crystal	space group	theory	remark	result
tetragonal MoCoAl2	P4/mmm, #123	r²SCAN	not the ground state; doubtful	density 6.468 g/cm³; mean distance to the nearest neighbour 2.638 Å; lattice constant a 3.863 Å; lattice constant c 3.593 Å; mean distance from the Co site to its 12 nearest neighbours 2.669 Å
SrCu2F6	P-31m	r²SCAN	-	density 4.341 g/cm³; mean distance to the nearest neighbour 2.061 Å; lattice constant a 5.341 Å; lattice constant c 5.089 Å; mean distance from the Cu site to its 6 nearest neighbours 2.012 Å